DFT results

r2SCAN+rVV10 predicts that Tl2OsBr4Cl2 [C2/m] has a field gradient Vzz (Tl) of 3.23 ×10²¹ V/m², a field gradient's asymmetry (Tl) of 0.84, a field gradient Vzz (Br) of 33.6 ×10²¹ V/m², a field gradient's asymmetry (Br) of 0.16, a quadrupole coupling size (Br) of 251 MHz and a highest NQR line (Br) of 126 MHz.
r²SCAN predicts that Sc3TiPt4 [I4/mmm] has a field gradient Vzz (Ti) of -0.26 ×10²¹ V/m², a field gradient's asymmetry (Ti) of 0.00, a quadrupole coupling size (Ti) of 1.54 MHz and a highest NQR line (Ti) of 0.330 MHz.
r²SCAN gives Hf3Se [Cmcm] a field gradient Vzz (Se) of -5.85 ×10²¹ V/m² and a field gradient's asymmetry (Se) of 0.59.
r²SCAN predicts that Fe5CoGa2 [Pbam] has a field gradient Vzz (Co) of -2.31 ×10²¹ V/m², a field gradient's asymmetry (Co) of 0.42, a quadrupole coupling size (Co) of 23.4 MHz, a highest NQR line (Co) of 4.93 MHz, a field gradient Vzz (Ga) of -0.52 ×10²¹ V/m² and a field gradient's asymmetry (Ga) of 0.02.
r2SCAN+rVV10 gives Fr2AgAmCl6 [Fm-3m] a field gradient Vzz (Fr) of -0.45 ×10²¹ V/m², a field gradient's asymmetry (Fr) of 0.06, a field gradient Vzz (Ag) of -0.41 ×10²¹ V/m², a field gradient's asymmetry (Ag) of 0.16, a field gradient Vzz (Cl) of 5.78 ×10²¹ V/m² and a field gradient's asymmetry (Cl) of 0.09.
r²SCAN gives Rh2IrPt [Pmmm] a field gradient Vzz (Rh) of 0.35 ×10²¹ V/m² and a field gradient's asymmetry (Rh) of 0.52.
r²SCAN gives ZnPdP2O7 [Imma] a field gradient Vzz (Zn) of -9.69 ×10²¹ V/m², a field gradient's asymmetry (Zn) of 0.07, a quadrupole coupling size (Zn) of 28.6 MHz, a highest NQR line (Zn) of 8.56 MHz, a field gradient Vzz (P) of 4.63 ×10²¹ V/m² and a field gradient's asymmetry (P) of 0.42.
r2SCAN+rVV10 predicts that MnGa2TeSe3 [P1] has a field gradient Vzz (Mn) of 1.57 ×10²¹ V/m², a field gradient's asymmetry (Mn) of 0.86, a quadrupole coupling size (Mn) of 12.5 MHz, a highest NQR line (Mn) of 3.39 MHz, a field gradient Vzz (Te) of -32.4 ×10²¹ V/m² and a field gradient's asymmetry (Te) of 0.65.
r²SCAN gives PdAgAuSn2 [P4/nmm] a field gradient Vzz (Pd) of -2.84 ×10²¹ V/m², a field gradient's asymmetry (Pd) of 0.00, a quadrupole coupling size (Pd) of 45.3 MHz, a highest NQR line (Pd) of 13.6 MHz, a field gradient Vzz (Ag) of 2.43 ×10²¹ V/m² and a field gradient's asymmetry (Ag) of 0.00.
r2SCAN+rVV10 predicts that C18H13Br3N2O [P-1] has a field gradient Vzz (O) of -14.5 ×10²¹ V/m², a field gradient's asymmetry (O) of 0.20, a quadrupole coupling size (O) of 9.00 MHz and a highest NQR line (O) of 2.68 MHz.
r²SCAN gives SrGeO3 [P21/c] a field gradient Vzz (Sr) of -6.99 ×10²¹ V/m², a field gradient's asymmetry (Sr) of 0.80, a quadrupole coupling size (Sr) of 51.5 MHz, a highest NQR line (Sr) of 8.13 MHz, a field gradient Vzz (Ge) of -8.39 ×10²¹ V/m² and a field gradient's asymmetry (Ge) of 0.57.
r²SCAN predicts that YMg5Cu2 [Immm] has a field gradient Vzz (Y) of 7.12 ×10²¹ V/m², a field gradient's asymmetry (Y) of 0.35, a field gradient Vzz (Cu) of 1.73 ×10²¹ V/m², a field gradient's asymmetry (Cu) of 0.24, a quadrupole coupling size (Cu) of 9.22 MHz and a highest NQR line (Cu) of 4.65 MHz.
r²SCAN gives RbH2BrF8 [C2/m] a field gradient Vzz (Rb) of -3.80 ×10²¹ V/m², a field gradient's asymmetry (Rb) of 0.88, a quadrupole coupling size (Rb) of 12.3 MHz, a highest NQR line (Rb) of 6.87 MHz, a field gradient Vzz (H) of 3.69 ×10²¹ V/m² and a field gradient's asymmetry (H) of 0.00.
r2SCAN+rVV10 predicts that C16H28O2S2Si4 [P-1] has a field gradient Vzz (O) of 8.58 ×10²¹ V/m², a field gradient's asymmetry (O) of 0.19, a quadrupole coupling size (O) of 5.31 MHz, a highest NQR line (O) of 1.58 MHz, a field gradient Vzz (S) of 16.1 ×10²¹ V/m² and a field gradient's asymmetry (S) of 0.31.
r²SCAN gives YMnIrGe2 [I-4m2] a field gradient Vzz (Ge) of 5.39 ×10²¹ V/m², a field gradient's asymmetry (Ge) of 0.87, a quadrupole coupling size (Ge) of 25.5 MHz and a highest NQR line (Ge) of 3.98 MHz.
r2SCAN+rVV10 predicts that Y4AlTeSe2 [P2/m] has a field gradient Vzz (Al) of 2.59 ×10²¹ V/m², a field gradient's asymmetry (Al) of 0.10, a quadrupole coupling size (Al) of 9.19 MHz, a highest NQR line (Al) of 2.75 MHz, a field gradient Vzz (Te) of 5.58 ×10²¹ V/m² and a field gradient's asymmetry (Te) of 0.00.
r²SCAN predicts that Ag2Zn5Ga5 [C2/m] has a field gradient Vzz (Ag) of 1.66 ×10²¹ V/m² and a field gradient's asymmetry (Ag) of 0.73.
r²SCAN gives Ni2Cu [Immm] a field gradient Vzz (Ni) of -0.96 ×10²¹ V/m², a field gradient's asymmetry (Ni) of 0.94, a quadrupole coupling size (Ni) of 3.76 MHz, a highest NQR line (Ni) of 2.14 MHz, a field gradient Vzz (Cu) of 0.10 ×10²¹ V/m² and a field gradient's asymmetry (Cu) of 0.88.
r²SCAN gives CaAg8 [I4/mmm] a field gradient Vzz (Ca) of -1.26 ×10²¹ V/m², a field gradient's asymmetry (Ca) of 0.00, a quadrupole coupling size (Ca) of 1.24 MHz and a highest NQR line (Ca) of 0.267 MHz.
r²SCAN predicts that La2ScSi2 [Immm] has a field gradient Vzz (La) of -5.35 ×10²¹ V/m², a field gradient's asymmetry (La) of 0.25, a quadrupole coupling size (La) of 26.7 MHz, a highest NQR line (La) of 5.68 MHz, a field gradient Vzz (Sc) of 3.81 ×10²¹ V/m² and a field gradient's asymmetry (Sc) of 0.50.
r²SCAN gives SrPt2P3 [P21/c] a field gradient Vzz (Sr) of -8.34 ×10²¹ V/m², a field gradient's asymmetry (Sr) of 0.52, a quadrupole coupling size (Sr) of 61.5 MHz and a highest NQR line (Sr) of 10.0 MHz.
r²SCAN predicts that ThNCl [P4/nmm] has a field gradient Vzz (Th) of 22.3 ×10²¹ V/m², a field gradient's asymmetry (Th) of 0.00, a quadrupole coupling size (Th) of 1674 MHz, a highest NQR line (Th) of 502 MHz, a field gradient Vzz (N) of 0.51 ×10²¹ V/m² and a field gradient's asymmetry (N) of 0.00.
r²SCAN gives RhPdB [C2/m] a field gradient Vzz (Rh) of -1.61 ×10²¹ V/m², a field gradient's asymmetry (Rh) of 0.17, a field gradient Vzz (Pd) of -2.97 ×10²¹ V/m², a field gradient's asymmetry (Pd) of 0.44, a quadrupole coupling size (Pd) of 47.4 MHz and a highest NQR line (Pd) of 13.7 MHz.
r2SCAN+rVV10 predicts that Na8Sb2Se [Immm] has a field gradient Vzz (Sb) of -5.86 ×10²¹ V/m², a field gradient's asymmetry (Sb) of 0.04, a quadrupole coupling size (Sb) of 77.0 MHz, a highest NQR line (Sb) of 23.1 MHz, a field gradient Vzz (Se) of 5.94 ×10²¹ V/m² and a field gradient's asymmetry (Se) of 0.47.